{"formula": "La4IrRh3Au2", "sg": "Cm", "case": "+0.75% uniaxial strain along [100]", "xc": "GGA-PBEsol", "N(E) within ~0.2 eV of E_F [states/eV per atom]": 0.659, "E_strain [meV atom⁻¹]": 0.328, "σ_uniaxial (tensile > 0) [GPa]": 0.499}
{"formula": "Ag5Al4", "sg": "Immm", "case": "-1.2% biaxial strain in the (010) plane", "xc": "DFT-LDA", "N(E) within ~0.2 eV of E_F [states/eV per atom]": 0.348}
{"formula": "La3Cu2Zn4", "sg": "C2/m", "xc": "vdW-DF3-opt2", "N(E) within ~0.2 eV of E_F [states/eV per atom]": 0.873}
{"formula": "MgAuSb", "sg": "F-43m", "case": "+1% (001) biaxial strain", "xc": "TM", "N(E) within ~0.2 eV of E_F [states/eV per atom]": 0.173, "average Fermi velocity [10⁵ m/s]": 6.537, "E_strain [meV atom⁻¹]": 0.924, "average in-plane stress (σ_xx + σ_yy)/2 (tensile > 0) [GPa]": 0.725}